First-principles data

Pt12NbTa3 (Fmm2) was studied in N12 (remark: doubtful: it includes the strain energy of another functional's geometry), where its E_mix (ref. TaPt3 and NbPt3, both Pmmn) equals -0.163 meV per atom.